monoclinic HfO2 (space group P21/c), Al on Hf's site next to Ti on Hf's site, charge 0, spin 1/2, about C1 symmetry, nucleus: Hf with 7 O at 2.04 to 2.26 Å, 3.65 Å from the atom with the most spin
functional: hybrid DFT (HSE06)
remark: a lower, rearranged state exists
integrated spin magnetization in the atom's Voronoi volume: -0.001 electrons
d contribution to the site's PAW-sphere spin magnetisation: -0.001 electrons